First-principles data

Q: What does ωB97X-D3(BJ) give for the transition state of the gas-phase oxidative addition Ru(C6H6) + NH3 → RuH(C6H6)(NH2) (triplet path)?
A: The modulus of the imaginary frequency ω‡ is 1200 cm^-1, the Hirshfeld fragment charge (first reactant) is 0.08 e and the fragment spin population of reactant 1 is 1.58.

Q: What does ωB97X-D3(BJ) give for the transition state of the gas-phase oxidative addition CoCp(CO) + SiH2Cl2 → Co(SiH2Cl)CpCl(CO) (triplet path)?
A: The modulus of the imaginary frequency ω‡ is 338 cm^-1, the Hirshfeld fragment charge (first reactant) is 0.18 e and the fragment spin population of reactant 1 is 2.00.

Q: What does ωB97X-D3(BJ) give for the transition state of the gas-phase reaction Si(CH3)3(NHSi(CH3)3) + HOSiH2OSiH2OH → Si(CH3)3(OSiH2OSiH2OH) + Si(CH3)3(NH2) (singlet path; second reactant: a molecular model of a pair of neighbouring silanols; surface modeled: silica)?
A: The modulus of the imaginary frequency ω‡ is 122 cm^-1 and the Hirshfeld fragment charge (first reactant) is 0.37 e.

Task: estimate the ωB97X-D3(BJ) result for the saddle point for the gas-phase TaBr5 + Si2H6 → TaHBr4 + SiH3SiH2Br ligand-exchange reaction (singlet path).
Answer: modulus of the imaginary frequency ω‡ 145 cm^-1, d(Ta–Si) of the additional bond between the reactants 3.28 Å, Mayer bond index of the additional Ta–Si bond joining the two reactants 0.17 and Hirshfeld fragment charge (first reactant) 0.04 e

Q: What does ωB97X-D3(BJ) give for the transition state of the gas-phase silylation Cu(acac)2 + Si2H6 → Cu(SiH3)(acac) + SiH3OC(CH3)(CHC(CH3)(O)) (doublet path; acac: acetylacetonate)?
A: The modulus of the imaginary frequency ω‡ is 109 cm^-1, the d(Cu–Si) of the additional bond between the reactants is 2.59 Å, the Mayer bond index of the additional Cu–Si bond joining the two reactants is 0.29, the Hirshfeld fragment charge (first reactant) is 0.16 e and the fragment spin population of reactant 1 is 0.79.

Task: estimate the ωB97X-D3(BJ) result for the transition state of the gas-phase protolysis RuCp2 + HI → RuCpI + CpH (singlet path).
Answer: modulus of the imaginary frequency ω‡ 347 cm^-1 and Hirshfeld fragment charge (first reactant) 0.57 e

Q: What does ωB97X-D3(BJ) give for the transition state of the gas-phase silylation Rh(acac)3 + SiH4 → Rh(SiH3)(acac)2 + Hacac (singlet path; Hacac: acetylacetone (enol), acac: acetylacetonate)?
A: The modulus of the imaginary frequency ω‡ is 799 cm^-1, the d(Rh–H) of the additional bond between the reactants is 1.69 Å, the Mayer bond index of the additional Rh–H bond joining the two reactants is 0.35 and the Hirshfeld fragment charge (first reactant) is 0.00 e.

Q: What does ωB97X-D3(BJ) give for the activated complex in the gas-phase reaction between Si(CH3)3(OCH3) and SiH3OH yielding Si(CH3)3(OSiH3) and CH3OH (singlet path; second reactant: a molecular model of a lone silanol, in its smallest model; surface modeled: silica)?
A: The modulus of the imaginary frequency ω‡ is 317 cm^-1 and the Hirshfeld fragment charge (first reactant) is 0.15 e.

Q: What does ωB97X-D3(BJ) give for the transition state of the gas-phase reaction Si(CH3)3(N(CH3)2) + SiH(NH2)3 → SiH(CH3)3 + Si(NH2)3(N(CH3)2) (singlet path; second reactant: a molecular model of a hydride on nitride; surface modeled: silicon nitride)?
A: The modulus of the imaginary frequency ω‡ is 163 cm^-1 and the Hirshfeld fragment charge (first reactant) is 0.00 e.

Task: estimate the ωB97X-D3(BJ) result for the transition state of the gas-phase reaction H2O + SiF(OSiH3)3 → HF + Si(OH)(OSiH3)3 (singlet path; second reactant: a molecular model of a fluoride; surface modeled: silica).
Answer: modulus of the imaginary frequency ω‡ 487 cm^-1 and Hirshfeld fragment charge (first reactant) 0.24 e

Task: estimate the ωB97X-D3(BJ) result for the gas-phase IrH(CO)3 + H2O → IrH2(OH)(CO)3 oxidative addition transition state (singlet path).
Answer: modulus of the imaginary frequency ω‡ 1401 cm^-1 and Hirshfeld fragment charge (first reactant) 0.10 e

Q: What does ωB97X-D3(BJ) give for the saddle point for the gas-phase MoF6 + BCl3 → MoClF5 + BCl2F ligand-exchange reaction (singlet path, step 2 of 2)?
A: The modulus of the imaginary frequency ω‡ is 144 cm^-1 and the Hirshfeld fragment charge (first reactant) is 0.10 e.

Q: What does ωB97X-D3(BJ) give for the gas-phase abstraction TS for Ga(C2H5)3 + H → Ga(C2H4)(C2H5)2 + H2 (doublet path)?
A: The modulus of the imaginary frequency ω‡ is 803 cm^-1, the d(Ga–H) of the additional bond between the reactants is 2.08 Å, the Mayer bond index of the additional Ga–H bond joining the two reactants is 0.27, the Hirshfeld fragment charge (first reactant) is 0.01 e and the fragment spin population of reactant 1 is 0.68.

Task: estimate the ωB97X-D3(BJ) result for the transition state of the gas-phase reaction WCl5 + SiH(OSiH3)3 → WHCl4 + SiCl(OSiH3)3 (doublet path; second reactant: a molecular model of a hydride; surface modeled: silica).
Answer: modulus of the imaginary frequency ω‡ 105 cm^-1, d(W–Si) of the additional bond between the reactants 3.16 Å, Mayer bond index of the additional W–Si bond joining the two reactants 0.15, Hirshfeld fragment charge (first reactant) 0.05 e and fragment spin population of reactant 1 1.00

Task: estimate the ωB97X-D3(BJ) result for the transition state of the gas-phase silylation Pt(acac)2 + SiH4 → Pt(SiH3)(acac) + Hacac (singlet path, step 1 of 2; Hacac: acetylacetone (enol), acac: acetylacetonate).
Answer: modulus of the imaginary frequency ω‡ 287 cm^-1, d(Pt–H) of the additional bond between the reactants 1.90 Å, Mayer bond index of the additional Pt–H bond joining the two reactants 0.21 and Hirshfeld fragment charge (first reactant) 0.04 e

Task: estimate the ωB97X-D3(BJ) result for the transition state of the gas-phase reaction Si(CH3)2(N(CH3)2)2 + SiH3OH → Si(CH3)2(OSiH3)(N(CH3)2) + HN(CH3)2 (singlet path; second reactant: a molecular model of a lone silanol, in its smallest model; surface modeled: silica).
Answer: modulus of the imaginary frequency ω‡ 132 cm^-1 and Hirshfeld fragment charge (first reactant) 0.37 e